Calculated properties

Compound; Symmetry; Theory; Gap slope with pressure [meV/GPa]; Calculated gap slope with log volume [eV]; Calculated least direct gap slope with log volume [eV]; Hydrostatic bulk modulus [GPa]
Cd2AsO4F; C2/c; r2SCAN meta-GGA; 38.2; -3.56; -3.34; 93.1